formula	space group	system	functional	remark	surface energy [J/m^2]
Zr$_{4}$AuGaN$_{2}$(11-20) slab	P-6m2, no. 187	film 4.9 angstroms in thickness	PET-OMAD-S (machine-learned potential)	-	1.84
Ba$_{3}$Zn$_{2}$Ge$_{4}$(110) slab	C2/m, no. 12	film 8.2 angstroms in thickness	HSE06 hybrid DFT	doubtful: it includes the strain energy of another functional's geometry	0.66
ScNi$_{4}$As$_{2}$(001) slab	P4$_{2}$/mnm, no. 136	film 7.4 angstroms in thickness	DFT (PBEsol)	-	1.85
CuP2	P21/c	(001) surface, 6.9 Å film	MACE-MPA-0 (machine-learned potential)	-	0.87
Sr$_{3}$Cu$_{2}$Ge$_{3}$(010) slab	Cmcm, no. 63	film 11.4 angstroms in thickness	HSE06 hybrid DFT	doubtful: it includes the strain energy of another functional's geometry	0.79
Mg$_{4}$Ir$_{2}$GeSi(11-20) slab	P-6m2, no. 187	film 6.3 angstroms in thickness	PET-OMat-S (machine-learned potential)	-	1.16
VSnS$_{4}$(110) slab	Imma, no. 74	film 4.9 angstroms in thickness	MACE-MPA-0 (machine-learned potential)	-	0.18
IrAsTe	Pmn21	(100) surface, 13.8 Å film	sX-LDA	doubtful: it includes the strain energy of another functional's geometry	1.46
Cd$_{2}$HgO$_{3}$(11-20) slab	R-3m, no. 166	film 5.1 angstroms in thickness	r2SCAN meta-GGA	-	0.79
vacancy-ordered double perovskite K2TiCl6	Fm-3m	(111) surface, 16.9 Å film	r2SCAN meta-GGA	-	0.08
YNi4P2	P42/mnm	(001) surface, 8.9 Å film	DFT (PBEsol)	-	2.03
InGaAsSb(110) slab	P222$_{1}$, no. 17	film 17.3 angstroms in thickness	DFT (PBEsol)	-	0.48
BaPdInSn$_{2}$(100) slab	I4mm, no. 107	film 4.8 angstroms in thickness	r2SCAN meta-GGA	-	0.67
Ca$_{3}$Bi$_{2}$Sb(10-10) slab	P6$_{3}$/mcm, no. 193	film 21.5 angstroms in thickness	r2SCAN meta-GGA	doubtful	0.53
RuRh$_{2}$(001) slab	I4/mmm, no. 139	film 11.3 angstroms in thickness	DFT (PBEsol)	-	2.71
Ag2In5Sn	Cm	(010) surface, 4.8 Å film	r2SCAN meta-GGA	doubtful: it includes the strain energy of another functional's geometry	0.46